DFT results

rock-salt MgO with 4 Be for Mg in 16 formula units (one quasi-random cell, (001) film clamped to the lattice of NbN, space group P1, pseudocubic axes a ≤ b, single domain at 0 K and fixed strain) was studied in DFT-PBEsol (remark: not checked against measurements; the rock-salt cell is far from its ideal form; the film keeps a shear from its dopants' order; r2SCAN+rVV10 missed a lab check of how strain shifts anatase's soft mode; r2SCAN+rVV10 misses the rise in permittivity seen in real (Be,Mg)O films), where its out-of-plane polarization change ΔP⊥ under a field of 1 MV/cm applied in the softer sense equals 0.66 μC/cm2 and its stored energy density at an out-of-plane field of 1 MV/cm in the softer direction equals 0.33 J/cm³.